Simulation summary

Task: estimate the r²SCAN+rVV10 result for a Cl atom (bonded to Al, and to Hf of the surface) of intact adsorbed AlMe2Cl on fluorinated (-111) facet of m-HfO$_2$ (θ_F = 18.3 nm⁻²) (adsorbed at an areal density of 0.76/nm²) (remark: the surface is metastable, as it has a lower form; a bond of the surface opens).
Answer: Cl–Al bond length 2.31 Å, r(Cl_ads–Hf_surf) 2.66 Å and height along the surface normal, measured from the adsorbate-free slab's topmost heavy atom 0.5 Å